Computed values

formula, symmetry, case, functional, remark, result
monoclinic MoTe2(001) on a hexagonal Hf(10-10) substrate, -, -, r2SCAN+rVV10, -, work of separation 1.79 J/m^2; minimum distance across the interface d_min 2.77 Å; contact potential difference 0.618 eV
"Ge0.75Si0.25–Si0.75Ge0.15625Sn0.09375 heterointerface, (001) orientation, at the in-plane lattice constant of Ge0.75Si0.25", -, -, HSE06 with spin–orbit coupling, -, ΔEc (Si0.75Ge0.15625Sn0.09375 relative to Ge0.75Si0.25) -0.359 eV; ΔEv (Ge0.75Si0.25 relative to Si0.75Ge0.15625Sn0.09375) 0.198 eV; calculated band gap of Ge0.75Si0.25 0.925 eV
CuZrGeSi, P4/nmm, -, "a learned potential, harmonic, on a structure that the potential relaxed and DFT didn't", -, "frequency of the softest zone-centre optic mode with a machine-learning interatomic potential (negative when imaginary) 105 1/cm; highest Γ-point phonon frequency without LO-TO splitting (machine-learning potential) 351 1/cm; minimum phonon frequency over cell-doubling q-points with a machine-learned interatomic potential (negative values denote imaginary frequencies) 69 1/cm; frequency of the most unstable phonon mode with a machine-learned interatomic potential (negative, or 0 if all modes are stable) 0 1/cm; maximum phonon frequency (machine-learning potential) 369 1/cm; mean phonon frequency ⟨ω⟩ (MLIP) 202 1/cm"
tetragonal WSi2(110) on a tetragonal CoPt(101) substrate, -, -, r2SCAN+rVV10, -, work of separation 4.34 J/m^2; minimum distance across the interface d_min 2.46 Å; contact potential difference -0.831 eV
amorphous Mg0.8Tb0.2O0.67N0.29 on top of 4H-SiC, -, -, dielectric-dependent PBE0, a learned potential made the glass; 4f levels left out, calculated insulator bandgap Eg 3.20 eV
YFe2Si2, I4/mmm, (001) surface, DFT-r2SCAN, -, work function φ 2.49 eV
rhombohedral MoS2(0001) on a tetragonal AgInSe2(103) substrate, -, -, r2SCAN+rVV10, -, work of separation 0.235 J/m^2; minimum distance across the interface d_min 3.16 Å; dipole-induced potential shift at the interface -0.0253 eV
orthorhombic ThS2(001) on an orthorhombic Sr3P4(010) substrate, -, -, r2SCAN+rVV10, -, work of separation 1.10 J/m^2; minimum distance across the interface d_min 2.81 Å; dipole-induced potential shift at the interface 0.865 eV
ordered CdTe0.5Se0.5, P-4m2, -, "HSE06 with spin-orbit coupling where it matters, over all directions", -, effective mass of electrons 0.11 mₑ
I4/m Ti5Se4(110) on P21/c ZrO2(11-1), -, -, r2SCAN+rVV10, this method failed a lab check: work of separation, work of separation 1.21 J/m^2
"hexagonal YSi2(10-10) on a hexagonal BaAgSb(0001) substrate, lattice match 2", -, -, r2SCAN+rVV10, -, minimum distance across the interface d_min 3.34 Å; dipole-induced potential shift at the interface 3.08 eV
Im-3m K(100) on R-3m KYS2(10-14), -, -, r2SCAN+rVV10, this method failed a lab check: work of separation, work of separation 0.240 J/m^2